DFT results

PBEsol gives randomly placed Ru atoms on Al sites in RuAl [Pm-3m] (11.8 per 100 lattice sites, or 24% of the Al sites, begun with parallel moments) a g(EF), electronic density of states per atom at the Fermi level of 0.66 states/(eV atom).

HSE06 on r2SCAN geometries predicts that an O atom (bonded to 2 In and 1 Ga; 3.70 Å from the defect) at an O vacancy (charge +2; the missing O was bonded to 3 In; nearest metals In at 2.2 Å, In at 2.3 Å, In at 2.4 Å, Ga at 3.6 Å and Ga at 3.8 Å) in indium gallium oxide (amorphous, 3 In per 1 Ga) (remark: such values missed their lab check; a learned potential made the glass; includes a lasting rearrangement of the glass) has a C_Q (e²qQ/h) of ¹⁷O of 4.58 MHz.

r2SCAN predicts that the point defect Fe_Al in purple plague [Fm3̄m] (rich limits set by the pure elements or spontaneous vacancies, ignoring other compounds) (remark: not checked against measurements) has a solution energy of Fe under Au-rich conditions, relative to bulk Fe of 0.86 eV and a solution energy of Fe under Al-rich conditions, relative to bulk Fe of 1.59 eV.

transition-state theory on HSE06-D3(BJ)//r2SCAN+rVV10 with a ωB97M-V cluster correction predicts that the etch step (*N)2(*NH)SiH + HF(g) + NH3(g) → (*N)2SiHF···*NH2 + NH3(g) (HF adding across the Si-N back bond (to *NH), with NH3 as the proton's relay) on β-Si₃N₄(0001) with 6.0 Si-H and 6.0 NH per 100 Å² (1.50 nm² cell) (remark: r2SCAN+rVV10 missed its lab check on barriers) has a log10 of the rate constant in s⁻¹ for passage from the adsorbed state through the TS at 25 °C of -8.0, a log10 of the rate constant in s⁻¹ for passage from the adsorbed state through the TS at 250 °C of 0.2 and a log10 of the rate constant in s⁻¹ for passage from the adsorbed state through the TS at 600 °C of 4.5.

HSE06 gives the point defect C_O in A-lanthanum oxide (net spin 1 μB at charge +3 and 2 μB at charge +2, in a metastable form at charge +2) (remark: one charge is never the lowest (negative U); a lower electronic state was found; the carrier changes its orbital on the way; from an extrapolated curve; such barriers missed their lab check, and real ones can be far lower) an electron capture barrier Eb (classical, CCD, initial charge state q = +3) of 0.00 eV.

HSE06 gives a nearest-neighbor Ag_Zn–Sn_Zn pair in wurtzite zinc oxide [P6₃mc] (charge +2, spin 1/2, about C1 symmetry, nucleus: O with 3 Zn at 1.98 Å and 1 Ag at 2.15 Å, 2.15 Å from the atom with the most spin) a ¹⁷O principal hyperfine coupling constant (smallest in magnitude) of -9.33 MHz, a ¹⁷O principal hyperfine coupling constant (middle by magnitude) of -9.42 MHz, a principal component of A(¹⁷O) with the largest absolute value of -122 MHz and a core contribution to the ¹⁷O Fermi contact term of 32.4 MHz.

r2SCAN predicts that oxygen vacancy with incorporated fluorine near the interface of amorphous HfO₂ on amorphous SiO₂, model 2 (1.0 Å into the amorphous HfO2 from interface 1) (remark: one site in one model; a lower structure may be missing; not checked against measurements) has a ΔE_pass relative to F₂ molecules, EF at mid-gap of a-HfO₂ (negative = exothermic) of -5.69 eV and a passivation reaction energy with HF as source and 1/2 H₂ as by-product, EF at mid-gap of amorphous HfO₂ (negative if exothermic) of -2.87 eV.

PBEsol on HSE06 geometries predicts that an O vacancy (charge +2; 0.7 Å into the amorphous In3GaZn2O8 from the interface; nearest its centre are O at 1.9 Å, O at 2.3 Å and Hf at 2.3 Å) in a stack of amorphous HfO₂ film on amorphous In₃GaZn₂O₈ (remark: atoms' shifts narrowly missed their lab check; one small model of the interface) has a change in initial-state Hf 4f binding energy caused by the defect at one atom 3.5 Å from its centre of 0.40 eV, a change in initial-state O 1s binding energy caused by the defect at one atom 3.5 Å from its centre of 0.02 eV, a change in initial-state O 1s binding energy caused by the defect at one atom 3.6 Å from its centre of 0.30 eV and a change in initial-state Zn 2p binding energy caused by the defect at one atom 3.6 Å from its centre of 0.49 eV.

r2SCAN predicts that the point defect Hf_Mg in rock-salt magnesium oxide (net spin 0 μB at charge +2 and 1 μB at charge +1) (remark: from an extrapolated curve; such values missed their lab check) has a relaxation energy in charge state +1, from the equilibrium geometry of charge state +2 of 1.27 eV and a Huang-Rhys parameter for charge state +1, from the relaxed geometry of charge state +2 of 16.

HSE06 on r2SCAN geometries gives a Zn atom (bonded to 4 O; 3.06 Å from the defect) at an O vacancy with one H 2.5 Å away (charge -1; as H on metal; the missing O was bonded to 2 In and 2 Zn; the metals nearest to the vacant site are In at 1.7 Å, Zn at 1.8 Å, In at 2.1 Å, Zn at 2.3 Å and Ga at 3.4 Å) in low-density amorphous InGaZnO₄ (5.24 g/cm³) (remark: such values missed their lab check; a learned potential made the glass; it may ionize in a larger cell; metals trap two of the electrons, and in HSE06 such forms are almost never as stable as charge +1) a nuclear quadrupole coupling constant C_Q of ⁶⁷Zn of -11.2 MHz.

r2SCAN gives indium phosphide [P6₃mc] (wurtzite structure, in shear on (0001) along [2-1-10], other stresses relaxed) an In-P bond length (most elongated bond of this type) under a shear strain of 35% of 2.661 angstrom.

RPBE predicts that an ordered alloy with Bi substituting for 1 of 8 As atoms in gallium arsenide [F4̄3m] (neutral Ga8As7Bi cell of symmetry F-43m, in tension along [111], other stresses relaxed) has a true stress at 1% elongation of 0.98 GPa, a true stress at 2.5% elongation of 2.42 GPa, a true stress at 5% elongation of 4.55 GPa, a true stress at 7.5% elongation of 6.29 GPa, a true stress at 10% elongation of 7.55 GPa and a true stress at 12.5% elongation of 8.24 GPa.

r2SCAN predicts that dissolved Sb in ZrB2 [P6/mmm] (rich limits set by the pure elements or spontaneous vacancies, ignoring other compounds) (remark: not checked against measurements; may not be converged with the cell's size; this route is in doubt) has a Zr-rich equilibrium activation enthalpy of interstitial diffusion, with its most stable site as the zero of energy of 10.09 eV and a B-rich equilibrium activation enthalpy of interstitial diffusion, with its most stable site as the zero of energy of 11.43 eV.

r2SCAN+rVV10 with HSE06 band edges gives the point defect Bi_Se in wurtzite cadmium selenide (in the growth that favours it most, with chemical potentials relative to the elements of 0 eV for Bi and -1.45 eV for Se) (remark: an unsure finite-size correction; not checked against measurements) a defect formation energy at the valence band maximum (q = +5) of 0.72 eV.

r2SCAN gives antipolar orthorhombic (Pbca) HfO2 with Sc on 12.5% of the cation sites and W on 6.25% of the cation sites (stress-free, one quasi-random Hf26Sc4W2O64 cell) (remark: not checked against measurements) a smallest pseudocubic lattice constant of 4.993 angstrom, a pseudocubic lattice parameter bpc, with apc ≤ bpc ≤ cpc of 5.052 angstrom and a longest pseudocubic axis of 5.216 angstrom.

PW6B95-D3(BJ)//ωB97X-D3(BJ) predicts that the post-reaction complex of the ligand exchange SiBr₄ + Al(C₂H₅)₃ → SiBr₃CH₂CH₃ + Al(C₂H₅)₂Br in the gas phase (singlet) (remark: not checked against measurements) has a relative enthalpy at 298 K (vs. separated reactants) of -164.5 kJ/mol.